Computed values

| Formula | Theory | Remark | ΔE_rxn (species adsorbed separately) [eV] |
|---|---|---|---|
| reaction CuO(Cp)* → CuO* + (Cp)* on Cu(111) | optB88-vdW//rev-vdW-DF2 | this method puts whole depositions too far uphill | 0.39 |